Calculated properties

compound & space group & system & expt. & method & result \\
\hline
TaNb$_{2}$Si$_{3}$C$_{6}$ & P3m1 & with the lattice vectors of TaTi$_{2}$Si$_{3}$C$_{6}$ & - & r2SCAN & electron-phonon resistivity at 300 K 117.9 micro-ohm cm \\
anatase hafnium dioxide & - & ε_[001] = +1%, uniaxial & unstrained HfO2 (phase not stated): refractive index = 1.95 (infrared) & HSE06+BSE & binding energy E$_{b}$ of the lowest-energy direct exciton 0.580 eV; lowest bright exciton energy 5.825 eV; refractive index at 589 nm including excitonic effects 2.071 \\
Cd$_{2}$MnI$_{5}$Cl & Cm & ε_[100] = -1.5%, uniaxial & - & MVS & magnetic moment 0.56 μB per atom \\
ScMnFe$_{2}$Co$_{2}$ & Imm2 & - & - & r2SCAN & V/N 13.4 Å3/atom \\